At the r²SCAN level, tantalum substituting for palladium in hexagonal PdTe (1 in 16) shows a cell length a of 4.200 Å, a lattice parameter c of 5.742 Å, a ⟨d⟩ from the doped site to its 8 NNs of 2.831 Å and a relative change in mean atomic volume of 0.952 %.
According to PBEsol+DMFT, a slab model of the (111) surface of TiAl₃ (about 11 Å thick, with Co for the outermost Al) has a largest persistent d-electron local moment in the paramagnet of 0.339 μ_B, a maximum equal-time d-shell moment of 1.687 μ_B and a mass enhancement factor of 1.394.
At the r²SCAN level, Mg4Zn3HgF8 (R-3m) shows a DOS near E_F (about ±0.4 eV) of 0.123 states/eV per atom.
At the HSE06 level, a neutral copper-site vacancy (site 2 of 3) in Ca₂YCu₉ (C2/m) (36-atom cell, from the pure elements) (remark: doubtful: it includes the strain energy of another functional's geometry) shows a formation energy E_f of 0.9 eV.
According to PBEsol, the (100) Cs₂MoOCl₅ surface (I4mm) (14.3 Å film) has a VBM depth below vacuum of 5.3 eV.
According to r2SCAN+D3(BJ)-ATM, a neutral magnesium-site vacancy in Ca₂MgZn₃ (P6₃/mmc) (36-atom cell, from the pure elements) has a formation energy E_f of 1.3 eV.
At the PBEsol level, Bi substituting for Ge (next to 4 Mo and 2 Ni) in Ni2MoGe3 (Pmc21) (1 in 12) shows a DOS near E_F (about ±0.4 eV) of 0.355 states/eV per atom.
At the PET-OMat-S (machine-learned potential) level, the (010) SnGe₄Te₅ surface (Cm) (8.4 Å film) shows a surface energy γ of 0.2 J/m².
At the PBEsol level, the (100) LaNi₂SnP surface (P4/nmm) (4.3 Å film) (remark: doubtful) shows a DOS near E_F (about ±0.2 eV) of 0.824 states/eV per atom.
According to r2SCAN+SOC, the (001) surface of HfZr2Rh3 (Immm) (14.9 Å film) has a DOS near E_F (about ±0.2 eV) of 0.473 states/eV per atom.
At the LDA level, the (110) surface of TiB (Pnma) (8.1 Å film) shows a DOS near E_F (about ±0.2 eV) of 0.632 states/eV per atom.
At the SevenNet-0 (machine-learned potential) level, a neutral Sn vacancy (site 2 of 3) in AgIn6Au5Sn3 (P1) (30-atom cell, from the pure elements) shows a formation energy E_f of 0.3 eV.